Simulation summary

## Ru(0001), with a quarter layer of O in hcp hollows (2×2), surface Ru atom (bonded to H and 9 Ru; 1.2 Å below the adsorbate-free surface's top heavy atom) beside intact adsorbed HexSH, coverage 0.99 per nm²
PBEsol ΔSCF on r2SCAN+rVV10 geometries results
remark: its lab check passed, but had no case like this
binding energy E_b of the ruthenium 3d5/2 level with respect to the Fermi energy after calibration to one experimental line: 279.60 eV
Ru 3d5/2 core-level shift with respect to the substrate line: -0.39 eV

## CF3COOH adsorbed on Si(100)-(2×1), with one OH and one H on each dimer, and every OH on the same side of the row, coverage 0.85 per nm², intact
rev-vdW-DF2//r2SCAN+rVV10 results
remark: not checked against measurements; at best metastable, as a reacted form is lower in r2SCAN+rVV10
adsorption energy, defined as E(adsorbate/surface) − E(surface) − E(free adsorbate): -0.78 eV

## H⁺ fragment ion production via e⁻ + MgH(OH) → Mg(OH) + H⁺ + 2e⁻ in the gas phase
CCSD(T)//ωB97X-D3(BJ) results
remark: not checked against measurements
0 K thermochemical threshold energy: 16.57 eV

## tantalum disilicide (TaSi2) (P6222, no. 180), Ru_{i} defect
optB86b-vdW on r2SCAN geometries results
remark: not checked against measurements
heat of solution of Ru from bulk ruthenium: 2.65 eV

## a-InZnO (In:Zn = 2:1), O atom (bonded to 3 In; 3.74 Å from the defect) at an O vacancy (charge +2; the missing O was bonded to 3 In and 1 Zn; nearest metals Zn at 1.9 Å, In at 2.1 Å, In at 2.4 Å, In at 2.9 Å and In at 3.3 Å)
HSE06 on r2SCAN geometries results
remark: such values missed their lab check; a learned potential made the glass; includes a lasting rearrangement of the glass
C_Q(¹⁷O): 4.09 MHz

## reaction Sb(SiH3)2(g) + e⁻ → Sb(SiH3)(g) + SiH3⁻(g)
ωB97M-V//ωB97X-D3(BJ) results
remark: not checked against measurements
0 K thermochemical threshold energy: 0.95 eV

## aluminum nitride (AlN), As_{N} defect, defect charge q = 0, n_def = 1 × 10^20 cm^-3, orientation-averaged
r2SCAN + T-matrix and Boltzmann transport results
remark: this method missed its lab check
LTC at 300 K with the defect modelled solely by its mass difference ΔM: 166 W/(m·K)
κ_lat at 300 K with the defect modeled as a pure force-constant perturbation: 198 W/(m·K)

## reaction Ir(CH2CHCH2)(CO)2* → Ir(CO)2* + CH2CHCH2* on Si-terminated IrSi(011) (axes b < a < c)
RPBE//rev-vdW-DF2 results
remark: this method puts whole depositions too far uphill
ΔE_r (each adsorbed species calculated separately): -0.90 eV

## C-type yttria, v_{O} defect, charge state +2
DFT (r2SCAN) results
remark: such values missed their lab check
initial-state chemical shift of the O 1s binding energy with respect to the defect-free host, averaged over 2 atoms located 2.7 Å from the center of the defect: 0.83 eV
O 1s binding energy shift from the defect-free crystal in the initial-state approximation, for one atom 2.8 Å from the defect centre (lower value of 2 site types at this distance): 0.74 eV
initial-state O 1s core-level binding energy shift relative to the pristine crystal for an atom 2.8 Å from the defect center (higher value of 2 inequivalent site types at that distance): 0.85 eV
initial-state O 1s core-level binding energy shift relative to the pristine crystal for an atom 2.9 Å from the defect center: 0.85 eV
initial-state chemical shift of the O 1s binding energy with respect to the defect-free host, averaged over 4 atoms located 3.5 Å from the center of the defect: 0.57 eV
initial-state chemical shift of the O 1s binding energy with respect to the defect-free host, averaged over 2 atoms located 3.7 Å from the center of the defect: 0.52 eV

## an isolated pair of neutral Zr atoms, lowest electronic state found, relative to the separate atoms
scalar-relativistic MP2 results
remark: not checked against measurements
pair interaction energy at an interatomic distance of 1 Å: 196.0 eV
pair interaction energy at an interatomic distance of 1.1 Å: 123.3 eV
pair interaction energy at an interatomic distance of 1.2 Å: 77.58 eV
pair interaction energy at an interatomic distance of 1.3 Å: 48.02 eV
pair interaction energy at an interatomic distance of 1.4 Å: 28.44 eV

## the reaction MoO(OH)Cl2* → MoOCl2* + OH* on Mo(110)
rev-vdW-DF2 results
remark: this method puts whole depositions too far uphill
ΔE_r (each adsorbed species calculated separately): -0.25 eV

## the gas-phase reaction Ga(iPrCp) → Ga + iPrCp
a collision-limit estimate on CCSD(T)//PBE0-D3(BJ) results
remark: not checked against measurements
upper limit of log10 k∞ (k∞ in s⁻¹) at 200 °C: -21.4
upper limit of log10 k∞ (k∞ in s⁻¹) at 300 °C: -14.7
upper limit of log10 k∞ (k∞ in s⁻¹) at 400 °C: -9.9